Computed values

LuScBr4Cl2 in C2/m was studied in r2SCAN+rVV10, where its average volume per atom equals 29.7 A^3/atom. V$_6$AlS$_{12}$ in Imm2 was studied in DFT-r2SCAN, where its average volume per atom equals 18.2 A^3/atom. Within isotropic Eliashberg theory in r2SCAN, Sc$_3$BC$_3$ in Cmcm (spin-orbit: if heavy) is found to have a superconducting critical temperature T$_c$ (isotropic Migdal–Eliashberg, r2SCAN, with any spin–orbit coupling correction) of 0.0 K. Within HSEsol, Hf$_2$PbBaS$_6$ in P2$_1$/m is found to have an average volume per atom of 23.2 A^3/atom.